With HSE06-D3(BJ)//r2SCAN+rVV10, we obtain for the reaction [C4H12NSi]* + Mo(PhEt)2 → [C4H12NSi]Mo(PhEt)* + PhEt (Mo(PhEt)2 = bis(ethylbenzene)molybdenum) at a full inhibitor layer of bis(dimethylamino)dimethylsilane (bound by SiMe2(NMe2)2 + H* → SiC4H12N* + C2H7N; 1.8 per nm²) on amorphous Al₂O₃ with 7.2 OH/nm² (cell footprint 1.11 nm²) (remark: not checked against measurements; from a constrained structure, not a true saddle; one patch of a glass that a learned potential made; the slab has a lower form) a transition-state energy (relative to the separated reactants) of 1.43 eV. With optB88-vdW//r2SCAN+rVV10, we obtain for the reaction Hf(OtBu)4 → Hf(OtBu)3* + OtBu* (Hf(OtBu)4 = tetrakis(tert-butoxo)hafnium) at a full inhibitor layer of butylphosphonic acid (bound by BuPO3H2 → PC4H10O3* + ½ H2; 5.4 per nm²) on bare W(110) (1.48 nm² cell) (remark: not checked against measurements; a structure isn't fully relaxed; a surface atom is drawn up, over an unknown barrier; the top may be a constrained point on the way into the layer) a transition-state energy (relative to the separated reactants) of 8.49 eV and a shift of the transition-state energy by the inhibitor (inhibited less uninhibited surface, each at its best site) of 10.91 eV. With HSE06-D3(BJ)//r2SCAN+rVV10, we obtain for the reaction O-ZnEt* + O3 → O-Zn(OOOEt)* (oxidant's insertion; following O-H* + ZnEt2 → O-ZnEt* + C2H6; the grafted Zn is bonded to one O and one OH of the surface) on hydroxylated wurtzite ZnO(0001), with 5.6 bridging OH per nm² (1.08 nm² cell) (remark: not checked against measurements; one determinant describes ozone poorly; the polar slab has an unscreened field) a transition-state energy (relative to the separated reactants) of -1.09 eV and a reverse barrier of 2.06 eV. Calculations on the reaction C4H9S* + NH3 → BuSH + NH2* at a full inhibitor layer of butanethiol (bound by BuSH → C4H9S* + ½ H2; 5.7 per nm²) on clean Ru(0001) surface (cell footprint 1.57 nm²) with rev-vdW-DF2//r2SCAN+rVV10 (remark: r2SCAN+rVV10 missed its lab check on layers' densities and losses; a higher saddle may lie on the way) yield a transition-state energy (relative to the separated reactants) of 1.32 eV. Calculations on the reaction [C5HF6O2]* + Ru(tmm)(CO)3 → [C5HF6O2]Ru(tmm)(CO)2* + CO (Ru(tmm)(CO)3 = tricarbonyl(trimethylenemethane)ruthenium) at a full inhibitor layer of hexafluoroacetylacetone (enol) (bound by Hhfac → C5HO2F6* + ½ H2; 2.7 per nm²) on clean Cu(111) surface (cell footprint 1.48 nm²) with r2SCAN+rVV10 (remark: not checked against measurements; an unconfirmed saddle) yield a transition-state energy (relative to the separated reactants) of 2.02 eV and an activation barrier (from the adsorbed state) of 2.49 eV. With r2SCAN+rVV10, we obtain for the reaction Hf(NMe2)4 → HfC8H24N4(H)* (in which the surface's O-H bond parts, with what it took from the surface in brackets; Hf(NMe2)4 = tetrakis(dimethylamido)hafnium) at a full inhibitor layer of trimethoxy(propyl)silane (bound by Si(nPr)(OMe)3 + H* → SiC5H13O2* + CH4O; 2.5 per nm²), less one molecule per cell, on amorphous HfO2 with 6.7 OH per nm² (1.19 nm² cell) (remark: not checked against measurements; one patch of a glass that a learned potential made) a transition-state energy (relative to the separated reactants) of -0.53 eV, an activation barrier (from the adsorbed state) of 0.40 eV, a shift of the transition-state energy by the inhibitor (inhibited less uninhibited surface, each at its best site) of 1.92 eV and a reaction energy (from the separated reactants to the adsorbed products) of -0.97 eV. With rev-vdW-DF2//r2SCAN+rVV10, we obtain for the etch step (*N)ZrF3 + HF(g) → *NH + ZrF4(g) (HF breaking the last Zr-N back bond; once the site has reacted with 2 HF; Zr in place of the reacting Si atom; the site also has a dative bond to *NH2) on β-Si₃N₄(0001) with surface group densities of 6.0 nm⁻² for NH₂ and 6.0 nm⁻² for NH (computational cell spanning 1.50 nm² in the surface plane) (remark: r2SCAN+rVV10 missed its lab check on barriers) a transition-state energy (relative to the separated reactants) of 0.27 eV, a reverse barrier (from the adsorbed products) of 1.72 eV and an overall barrier (largest rise from any state to a later one, desorption included) of 1.62 eV. With rev-vdW-DF2//r2SCAN+rVV10, we obtain for the reaction O-H* + Mo(NMe2)4 → O-Mo(NMe2)3* + HNMe2 (Mo(NMe2)4 = tetrakis(dimethylamido)molybdenum) at a full inhibitor layer of (dimethylamino)trimethylsilane (bound by SiMe3(NMe2) + H* → SiC3H9* + C2H7N; 2.8 per nm²) on amorphous SiO₂ with 4.1 OH/nm² (cell footprint 1.45 nm²) (remark: not checked against measurements; from a constrained structure, not a true saddle; one patch of a glass that a learned potential made; the slab has a lower form) a transition-state energy (relative to the separated reactants) of 2.30 eV and an activation barrier (from the adsorbed state) of 2.72 eV. Calculations on the reaction [C4H8O]H* + MoO2Cl2 → [C4H8O]MoO2Cl* + HCl at a full inhibitor layer of butanal (bound by butanal + H* → C4H9O*; 3.0 per nm²) on hydroxylated monoclinic ZrO2(-111), with 4.5 bridging OH per nm² (1.33 nm² cell) with optB88-vdW//r2SCAN+rVV10 (remark: not checked against measurements) yield a transition-state energy (relative to the separated reactants) of -1.03 eV, an activation barrier (from the adsorbed state) of 0.27 eV, a reaction energy (from the separated reactants to the adsorbed products) of -1.64 eV and a reaction energy (from the separated reactants to the separated products) of -1.23 eV. With optB88-vdW//r2SCAN+rVV10, we obtain for the reaction [C5H7O2]* + TiCl4 → Cl* + [C5H7O2]TiCl3* at a full inhibitor layer of acetylacetone (enol) (bound by Hacac → C5H7O2* + ½ H2; 3.4 per nm²) on clean TiN(100) (cell footprint 1.78 nm²) (remark: not checked against measurements; from a constrained structure, not a true saddle; the top may be a constrained point on the way into the layer) a transition-state energy (relative to the separated reactants) of 0.97 eV. Calculations on the reaction As-Se + H2O → As-OH + H-Se of one molecule with one As-Se bond in non-crystalline As₂Se₃ (at one 2.4 Å bond picked as typical, with the attacked As bonded to 3 Se, and the leaving Se to 1 Se and 1 As at an angle of 97° to the bond) with r2SCAN on r2SCAN+rVV10 geometries (remark: barely checked against measurements; a learned potential made the glass; probably about 0.2 eV too low, to judge by coupled cluster on molecules) yield a transition-state energy (relative to the free gas and the empty glass) of 1.43 eV and an activation barrier (from the molecule's lowest state beside the bond) of 1.77 eV. Calculations on the reaction O-H* + Hf(NMe2)4 → O-Hf(NMe2)3* + HNMe2 (Hf(NMe2)4 = tetrakis(dimethylamido)hafnium) at a full inhibitor layer of ethanol (bound by EtOH + OH* → C2H5O* + H2O; 4.1 per nm²), less one molecule per cell, on amorphous TiO₂ with 4.1 OH/nm² (cell footprint 1.46 nm²) with r2SCAN+rVV10 (remark: not checked against measurements; one patch of a glass that a learned potential made) yield a transition-state energy (relative to the separated reactants) of -0.59 eV, an activation barrier (from the adsorbed state) of 1.19 eV, a shift of the transition-state energy by the inhibitor (inhibited less uninhibited surface, each at its best site) of 1.60 eV, a reaction energy (from the separated reactants to the adsorbed products) of -2.37 eV and a reaction energy (from the separated reactants to the separated products) of -1.54 eV. With r2SCAN on r2SCAN+rVV10 geometries, we obtain for the reaction Si-O + H2 → Si-H + H-O of one molecule with one Si-O bond in amorphous Si2N2O (mean over 3 typical bonds) (remark: barely checked against measurements; a learned potential made the glass; probably about 0.2 eV too low, to judge by coupled cluster on molecules; at some sites the attacked bond doesn't fully break) a transition-state energy (relative to the free gas and the empty glass) of 3.08 eV and an activation barrier (from the molecule's lowest state beside the bond) of 2.79 eV. Calculations on the reaction Mo(CO)6 → Mo(CO)5* + CO* at a full inhibitor layer of 1,2,4-triazole (bound by triazole → C2H3N3*; 2.6 per nm²) on clean Mo(110) surface (cell footprint 1.54 nm²) with r2SCAN+rVV10 (remark: not checked against measurements; the inhibitors move aside, over an unknown barrier; the top may be a constrained point on the way into the layer) yield a transition-state energy (relative to the separated reactants) of -0.46 eV and a shift of the transition-state energy by the inhibitor (inhibited less uninhibited surface, each at its best site) of 4.86 eV. With rev-vdW-DF2//r2SCAN+rVV10, we obtain for the reaction O-H* + Hf(NMe2)4 → O-Hf(NMe2)3* + HNMe2 (Hf(NMe2)4 = tetrakis(dimethylamido)hafnium) at a full inhibitor layer of (dimethylamino)trimethylsilane (bound by SiMe3(NMe2) + H* → SiC3H9* + C2H7N; 3.4 per nm²), less one molecule per cell, on amorphous InGaZnO₄ with 6.9 OH/nm² (cell footprint 1.16 nm²) (remark: not checked against measurements; one patch of a glass that a learned potential made; the slab has a lower form) a transition-state energy (relative to the separated reactants) of 0.58 eV, an activation barrier (from the adsorbed state) of 1.27 eV, a shift of the transition-state energy by the inhibitor (inhibited less uninhibited surface, each at its best site) of 2.21 eV, a reaction energy (from the separated reactants to the adsorbed products) of -0.06 eV and a reaction energy (from the separated reactants to the separated products) of -0.24 eV.